First-principles data

## B2CN2 [P3m1]
DFT-r2SCAN results
modulus of rigidity (G): 424 GPa
Young's modulus: 940 GPa

## monoclinic YZr2O5Cl [P21/c]
DFT-PBEsol results
modulus of rigidity (G): 50 GPa
Young's modulus: 123 GPa

## cubic ordered In0.875Al0.125P [F-43m]
r2SCAN+rVV10 results
modulus of rigidity (G): 35 GPa
Young's modulus: 92 GPa

## rhombohedral Zn2Fe3RhO8 [R-3m]
r2SCAN+U results
modulus of rigidity (G): 67 GPa
Young's modulus: 180 GPa

## famatinite Cu3SbS4 [I-42m]
DFT-r2SCAN results
modulus of rigidity (G): 30 GPa
Young's modulus: 80 GPa

## hexagonal Ba5V3O13 [P63/m]
r2SCAN+U results
modulus of rigidity (G): 26 GPa
Young's modulus: 70 GPa

## monoclinic Ca5Pd2 [C2/c]
DFT-r2SCAN results
modulus of rigidity (G): 15 GPa
Young's modulus: 39 GPa

## rhombohedral RuO3 [R-3c]
DFT-r2SCAN results
modulus of rigidity (G): 93 GPa
Young's modulus: 206 GPa